Q: What does r2SCAN give for Ta5W5Mo2 (C2/m)?
A: The lattice constant a is 9.667 Å, the lattice parameter b is 4.530 Å and the unit-cell parameter c is 9.632 Å.

Q: What does HSE06 give for KVN2 (I41/amd)?
A: The lattice constant a is 5.782 Å, the unit-cell parameter c is 8.172 Å, the density is 2.870 g/cc, the ⟨d_NN⟩ is 2.175 Å and the mean K–neighbor distance (20 nearest neighbors) is 3.450 Å.

Task: estimate the mBEEF result for a magnesium substitutional on silver (next to 12 Ag) in AuAg7 (Fm-3m) (1 of 28 replaced).
Answer: mean density of states in a window of roughly ±0.4 eV centred on E_F 0.268 states/eV per atom

Q: What does PBEsol give for the (110) surface of MnSn4Te5 (I4) (6.9 Å film) (remark: not the ground state)?
A: The ionisation energy is 4.02 eV.

Task: estimate the PBEsol result for a (10-10) slab of beta-calcium nitride (3.5-Å-thick slab).
Answer: ionisation energy 2.24 eV

Q: What does rev-vdW-DF2 give for an atomically thin sheet of AgHS (Aem2) (4 layers thick)?
A: The harmonic average of the effective mass of holes over crystal directions is 0.396 mₑ.

Q: What does r2SCAN give for neutral zinc on the copper site (site 3 of 4) in Cu9ZnGa2 (P4/mmm) (48 atoms/cell)?
A: The mean density of states in a window of roughly ±0.4 eV centred on E_F is 0.269 states/eV per atom.

Task: estimate the r2SCAN result for a (11-20) slab of HfTiNbN3 (P3m1) (6.2-Å-thick slab).
Answer: work function φ 3.22 eV

Q: What does AM05 give for neutral interstitial antimony in In3Al3P4Sb2 (P1) (48 atoms/cell) (remark: doubtful)?
A: The total spin magnetic moment of the cell is 0.247 μB and the largest atomic spin magnetic moment is 0.036 μB.

Task: estimate the LDA result for HfZrO (P2/m).
Answer: mean density of states in a window of roughly ±0.4 eV centred on E_F 0.458 states/eV per atom

Q: What does WC give for a neutral Sr-on-Al antisite (site 1 of 3) in Sr2Zn3InAl4 (P-4m2) (30-atom cell, from the pure elements) (remark: doubtful: it includes the strain energy of another functional's geometry)?
A: The energy of formation is 1.58 eV.

Task: estimate the r2SCAN+SOC result for a silver substitutional on titanium (3-fold site) in TiO (titanium monoxide) (P-62m) (1 of 18 replaced) (remark: doubtful: it includes the strain energy of another functional's geometry).
Answer: ΔE_sub 5.09 eV

Q: What does r2SCAN give for a zinc substitutional on platinum in CrIrPt2 (P4/mmm) (1 of 16 replaced)?
A: The mean density of states in a window of roughly ±0.4 eV centred on E_F is 0.923 states/eV per atom, the spin polarization near E_F is 47.84 %, the total spin magnetic moment of the cell is 20.28 μB and the largest atomic spin magnetic moment is 3.012 μB.

Q: What does TM give for an atomically thin sheet of Ta2Cr2O11 (R-3m) (2 layers thick)?
A: The ionisation energy is 8.35 eV.

Task: estimate the PBEsol result for a (110) slab of full-Heusler Co2MnGa (8.0-Å-thick slab).
Answer: surface energy per unit area 2.48 J m⁻²

Q: What does PBEsol give for La2YSb2 (P4/mbm)?
A: The formation energy from the elements is -1.07 eV/atom.

Task: estimate the r2SCAN result for Au2CdSiSe4 (Pmn21).
Answer: formation energy from the elements -0.33 eV/atom

Q: What does BLYP give for Sr2Ni4Mg5Zn (Cmmm) (remark: doubtful: the cell and its end members may not have kept one structure)?
A: The formation energy referenced to the P6/mmm phases of SrNi2Zn3 and SrNi2Mg3 is -2.380 meV/atom.

Task: estimate the r2SCAN+D3(BJ)-ATM result for ScCu4P2 (P42/mnm).
Answer: mean density of states in a window of roughly ±0.4 eV centred on E_F 0.246 states/eV per atom

Q: What does SCAN give for a cesium substitutional on rubidium (site 1 of 2) in RbSe (P31m) (1 of 18 replaced) (remark: doubtful: it includes the strain energy of another functional's geometry)?
A: The ΔE_sub is 0.01 eV.

Task: estimate the vdW-DF-cx result for an atomically thin sheet of CuNb2Se6 (C2/m) (2 layers thick).
Answer: mean density of states in a window of roughly ±0.2 eV centred on E_F 0.364 states/eV per atom

Q: What does mBEEF give for a silicon substitutional on arsenic in BaPt2As2 (I4/mmm) (1 of 10 replaced)?
A: The mean density of states in a window of roughly ±0.4 eV centred on E_F is 0.431 states/eV per atom.

Q: What does AM05 give for a platinum substitutional on cobalt in MgLaCoAl2 (P4/mmm) (1 of 8 replaced) (remark: doubtful: it includes the strain energy of another functional's geometry)?
A: The ΔE_sub is -0.76 eV.

Task: estimate the LDA result for a (110) slab of LaAuSn (F-43m) (4.9-Å-thick slab).
Answer: ionisation energy 3.50 eV

Task: estimate the HSE06 result for neutral palladium on the yttrium site (4-fold site) in Y3Pd2 (P4/mbm) (Pd-rich case, periodic cell with 30 atoms) (remark: doubtful: it includes the strain energy of another functional's geometry).
Answer: energy of formation -2.59 eV

Task: estimate the r2SCAN result for a (10-11) slab of Au4In2Sb (R-3m) (12.5-Å-thick slab).
Answer: calculated VBM–CBM gap 0.00 eV

Task: estimate the HSE06 result for a bromine substitutional on phosphorus in MoP (molybdenum phosphide) (P3m1) (1 of 18 replaced).
Answer: mean density of states in a window of roughly ±0.4 eV centred on E_F 0.292 states/eV per atom

Task: estimate the r2SCAN result for PdNi2B (Cmcm).
Answer: elastic Debye temperature θ_D 396.9 K

Q: What does HSE06 give for the (100) surface of BaRh2Zn2 (I4/mmm) (9.0 Å film) (remark: doubtful: it includes the strain energy of another functional's geometry)?
A: The surface energy per unit area is 1.03 J m⁻².

Task: estimate the r2SCAN result for SrMgIn2Al (I-4m2).
Answer: mean density of states in a window of roughly ±0.4 eV centred on E_F 0.244 states/eV per atom

Task: estimate the MACE-MPA-0 (machine-learned potential) result for Ga substituting for Ir in B2 IrAl (Pm-3m) (1 in 16).
Answer: ΔE_sub 2.71 eV

Q: What does SCAN give for La5Bi4Sb (Immm)?
A: The mean density of states in a window of roughly ±0.4 eV centred on E_F is 0.165 states/eV per atom.